DFT results

B₄PAsSb₂ [Pm] by PET-OMat-S (machine-learned potential) → Debye temperature (elastic) 573.0 K
PtIr [Pm3̄m] by r2SCAN → mean atomic volume 15.1 Å³ per atom